Computed values

We ran LAK on r2SCAN geometries on an O atom (bonded to 1 In and 2 Ga; 2.58 Å from the defect) at an O vacancy holding two H (charge +2; as one H on metal and a hydroxyl; the missing O was bonded to 3 In and 1 Zn; nearest metals In at 2.1 Å, In at 2.1 Å, In at 2.6 Å, Zn at 2.7 Å and Ga at 3.2 Å) in amorphous InGaZnO4 (cooled at 3 K/ps) (remark: such values missed their lab check; a learned potential made the glass) and found that its ¹⁷O NMR quadrupolar coupling parameter C_Q is 5.26 MHz.